DFT results

an isolated pair of neutral As and Ru atoms, lowest electronic state found, positive if the Ru end is positive; scalar-relativistic r2SCAN; permanent dipole moment (PDM) at R = 1.3 Å: -1.34 D; permanent dipole moment (PDM) at R = 1.4 Å: -0.64 D; permanent dipole moment (PDM) at R = 1.5 Å: -0.11 D; permanent dipole moment (PDM) at R = 1.6 Å: 0.31 D; permanent dipole moment (PDM) at R = 1.8 Å: 0.41 D; permanent dipole moment (PDM) at R = 2 Å: 1.85 D
clean amorphous Al$_{2}$O$_{3}$ surface, reaction Al* + BBr3(g) → [1 B in Al's place]* + AlBr3(g) at a top Al atom (originally bonded to 3 O), 1.11 nm² cell; RPBE//r2SCAN+rVV10 (remark: not checked against measurements; one patch of a glass that a learned potential made); conversion reaction energy: -1.85 eV
gaseous BHCl2, name: dichloroborane; ωB97X-D3(BJ); B Hirshfeld charge: 0.16 e; H Hirshfeld charge: -0.04 e; Hirshfeld charge q(Cl) per atom: -0.06 e
substitutional Ti on an Zn site with added H near the amorphous Al$_{2}$O$_{3}$/amorphous InGaZn$_{4}$O$_{7}$ interface, 2.3 Å into the amorphous InGaZn4O7 from interface 1; TASK (remark: one site in one model; the glass itself may hold the carrier; includes a wider rearrangement of the stack; a lower state of another sort isn't counted; the same calculation in HSE06 missed its lab check); (+3/+1) charge transition level above the VBM of amorphous InGaZn$_{4}$O$_{7}$: 2.00 eV
bare Cu(111), reaction [C2H3O2]* + HfI4 → I* + [C2H3O2]HfI3* at a full inhibitor layer of acetic acid (bound by AcOH → C2H3O2* + ½ H2; 6.7 per nm²), less one molecule per cell,, 1.48 nm² cell, gas at 10 Pa; transition-state theory on rev-vdW-DF2//r2SCAN+rVV10 (remark: not checked against measurements; from a constrained structure, not a true saddle; the top may be a constrained point on the way into the layer; with estimated vibrations); lg(k/s⁻¹) for the reaction starting from the adsorbed state, 250 °C: 5.8
amorphous Si$_{40}$O$_{40}$N$_{18}$C$_{10}$H$_{14}$ cell representing SiOCN with 11 at.% H, reaction Si-N + H2O → Si-OH + H-N of one molecule with one Si-N bond, at one 1.73 Å bond picked as typical, with the attacked Si bonded to 2 O, 1 N and 1 C, and the leaving N to 3 Si at angles of 116° and 118° to the bond; PBE0-D3(BJ) on r2SCAN+rVV10 geometries (remark: not checked against measurements; the glass is a bond-switching model); insertion energy of the intact molecule from the gas phase to a site beside the bond in the empty glass: -0.58 eV
bare Co(0001) surface, Hf(NO3)4 adsorbed, 0.84 nm² cell; r2SCAN+rVV10 (remark: a lower, reacted state exists); nearest-neighbor distance from the molecule's N to surface Co: 1.99 Å; nearest-neighbor distance from the molecule's O to surface Co: 2.00 Å; maximum adsorption-induced N–O bond stretching in the molecule: 20 %; Bader charge of the adsorbate: -1.49 e
the aqueous equilibrium [Si(OH)3(H2O)2]⁺ ⇌ [Si(OH)4] + H2O + H⁺; LC-ωPBE-D3(BJ)/SMD//B3LYP-D4 with no outer waters and a literature proton hydration energy (remark: the same calculation in ωB97M-V/SMD missed its lab check; the method's mean absolute error on like measurements is 4.1 log units); pKa value at 25 °C: -14.8
cleavage of hydrogen from surface-bound CH$_{2}$C(CH$_{2}$)NH$_{2}$, with CH$_{2}$C(CH$_{2}$)NH and H both staying adsorbed, on θ-CuAl$_{2}$(001) terminated by aluminum; harmonic transition-state theory on RPBE//rev-vdW-DF2 (remark: the surface itself rearranges); base-10 logarithm of the per-site reverse rate constant in s⁻¹ at 300 °C and unit coverages: -1.1
wurtzite aluminium nitride [P6$_{3}$mc], Mo substituting for Al, charge +1, 2 unpaired electrons, no free-carrier scattering, 1e20 defects/cm³, averaged over directions; HSE06 (partly with r2SCAN force constants) + T-matrix and Boltzmann transport (remark: the same calculation in r2SCAN missed its lab check on dopants that give free carriers; the defect's scattering is probably a little low; leaves out scattering by the defect's spin or reorientation); κ$_{ph}$ at T = 200 K: 182 W m-1 K-1; κ$_{ph}$ at T = 400 K: 106 W m-1 K-1; κ$_{ph}$ at T = 600 K: 76.3 W m-1 K-1
dissociative electron ionisation of an isolated YF molecule into Y⁺, neutral F and 2 outgoing electrons; ωB97M-V//ωB97X-D3(BJ) (remark: not checked against measurements; a ground state's spin is unsure; spin-contaminated); thermochemical reaction threshold ΔE(0 K): 13.03 eV
InAl7N8 [Cm], interstitial B, an ordered alloy, with the pure elements as reservoirs; hybrid DFT (HSE06) (remark: a lower state may be missing; not checked against measurements); formation energy (E$_{F}$ = E$_{g}$/2): 3.23 eV; thermodynamically stable charge state at E$_{F}$ = E$_{VBM}$ + E$_{g}$/2: 3 e; defect formation energy at the valence band maximum (q = +3): -3.59 eV; defect formation energy at the valence band maximum (q = +2): -1.30 eV; defect formation energy at the valence band maximum (q = +1): 1.50 eV; defect formation energy at the valence band maximum (q = 0): 5.30 eV
amorphous indium zinc oxide with an atomic In:Zn ratio of 1:3, Zn atom (neighbours O at 1.90, 1.99 and 2.05 Å; nearest metal Zn at 2.66 Å; 2.17 Å from the defect) with the most spin in its sphere at an O vacancy (charge +1; the missing O was bonded to 1 In and 3 Zn; nearest metals Zn at 2.0 Å, Zn at 2.2 Å, In at 2.4 Å, Zn at 2.8 Å and Zn at 3.4 Å); DFT (r2SCAN) (remark: a learned potential made the glass; it may ionize in a larger cell; this form is never the stable one in HSE06); spin-up minus spin-down s-electron count in the atomic PAW sphere: 0.064 electrons; atomic p spin population (PAW sphere): 0.051 electrons; d spin density integrated over the atom's PAW sphere: -0.005 electrons
oxidative addition RhCl(PF3)2(g) + CH3CH2I(g) → Rh(C2H5)ClI(PF3)2(g); ωB97X-D3(BJ); activation entropy at 298 K and 1 bar relative to the separated reactants on the singlet surface: -190.7 J/(mol K); zero-point energy of the singlet transition state relative to the separated reactants: -0.7 kJ/mol
monoclinic (P21/c) Hf0.5Zr0.5O2 with Lu on 6.25% of the cation sites and compensating vacancies on 1.56% of the O sites, clamped to the polar phase's (001) plane at +2% biaxial strain, in its own lowest orientation, one quasi-random Hf15Zr15Lu2O63 cell; DFT (r2SCAN) (remark: not checked against measurements); mean static k value at fixed strain: 18.6; static out-of-plane κ at fixed strain, long and twofold axes in the film plane: 20.8; ε$_{∞}$ (mean): 4.62; smallest principal component of the clamped static dielectric tensor: 15.9; second-largest principal static permittivity at constant strain: 19.1; largest principal static dielectric constant at fixed strain: 20.8
gaseous TeBr, name: tellurium monobromide; ωB97X-D3(BJ); zero-point vibrational energy (ZPVE): 0.018 eV; harmonic vibrational frequency: 291 cm-1